Ir-Ni compound Ir<sub>5</sub>Ni [Pm], under 4 GPa by PBEsol+DMFT => largest lasting moment of a d shell in the paramagnet 0.162 μB, largest instantaneous moment of a d shell 1.064 μB, mass enhancement of the quasiparticles 1.137
hafnium tin telluride (HfSn<sub>2</sub>Te<sub>6</sub>) [C2/m], [001] axis strained uniaxially by -1.5% by r2SCAN+rVV10 (remark: doubtful) => density of states within about 0.2 eV of the Fermi level 0.435 states/eV per atom
FeNi6Ge [P4/mmm], -0.8% uniaxial strain along [001] by DFT (PBEsol) => density of states within about 0.2 eV of the Fermi level 0.758 states/eV per atom, spin polarisation near the Fermi level -38.65 %, largest spin moment on one atom 2.871 μB, magnetocrystalline anisotropy (positive for an easy axis) 0.011 meV/atom, magnetocrystalline anisotropy per volume (positive for an easy axis) 0.161 MJ/m³, orbital moment of the most magnetic element 0.051 μB
TiMoCo4Ag2 [P-4m2] by HSE06 hybrid DFT => energy of formation 0.73 eV per atom
FPoRb<sub>3</sub> [Pm-3m] by r2SCAN meta-GGA => hole mass (harmonic mean over directions) 0.601 m_e, shear modulus (Hill average) 12.49 GPa, Young's modulus (Hill average) 30.82 GPa, elastic constant C11 38.38 GPa, elastic constant C12 9.74 GPa
Ba2ZrTiN4 [P4mm] by HSE06 hybrid DFT => lattice constant a 4.047 Å, lattice constant c 8.275 Å, density 5.755 g/cm³, mean distance to the nearest neighbour 2.182 Å
manganese carbide (Mn<sub>6</sub>C) [P-31m] by r2SCAN meta-GGA (remark: without LO-TO splitting) => top optical phonon 746 cm⁻¹
hafnium palladium silicide (HfPd<sub>3</sub>Si<sub>4</sub>) [Pm] by PET-OMat-S (machine-learned potential) => volume 16.3 Å³ per atom
Sr-Al-Cd compound Sr<sub>3</sub>Al<sub>2</sub>Cd<sub>4</sub> [C2/m], fixed Sr<sub>3</sub>Al<sub>2</sub>Sn<sub>4</sub> cell by HSE06 hybrid DFT => theoretical band gap 0.00 eV
cadmium bismuth chloride (Cd<sub>2</sub>BiCl) [R3m] by DFT (PBEsol) (remark: without LO-TO splitting) => top optical phonon 153 cm⁻¹
lead cadmium tin telluride (Pb<sub>2</sub>CdSnTe<sub>4</sub>) [R3m], under 2 GPa by HSE06 hybrid DFT => theoretical band gap 0.42 eV
As<sub>3</sub>CrS<sub>2</sub>Se<sub>6</sub> [C2/m] by mBEEF => net moment 0.16 μB per atom